compound  symmetry  theory  DOS within ~0.2 eV of E<sub>F</sub> [states/eV per atom]  Fermi velocity averaged over the Fermi surface [10⁵ m/s]
AlLa<sub>2</sub>Sn  Amm2, #38  MS0  0.943  2.471